Simulation summary

Task: estimate the DFT (r2SCAN) result for SrTi5O11 (space group Pnma).
Answer: shear elastic modulus 75 GPa and modulus of elasticity 198 GPa

Q: What does DFT (r2SCAN) give for MgSb2 (space group I4_122)?
A: The E_f is -0.26 eV per atom.

Q: What does Boltzmann equation in PET-MAD, on a structure that the potential relaxed and DFT didn't give for Cu2MgGeTe4 (space group I-42m) (temperature: 300)?
A: The ratio of coherences' conductivity κC to total lattice thermal conductivity at 300 K (Boltzmann equation, machine-learned force field) is 0.90 %, the four-phonon scattering fraction for heat-carrying phonons at 300 K (BTE, MLIP) is 15.8 %, the phonon mean free path at 50% cumulative lattice thermal conductivity at 300 K (BTE, machine-learning potential) is 142.4 nm, the lattice thermal conductivity κa at 300 K (Boltzmann transport, ML potential) is 8.12 W/mK, the lattice thermal conductivity along the b axis at 300 K from the Boltzmann transport equation with a machine-learning potential is 8.12 W/mK and the c-axis lattice thermal conductivity at 300 K from the Boltzmann transport equation with a machine-learned potential is 7.40 W/mK.

Q: What does HSE06 with spin-orbit coupling where it matters, averaged at 300 K, over all directions give for monoclinic Cu2GeS3 (space group Cc)?
A: The average hole effective mass (HSE06) is 0.61 m₀.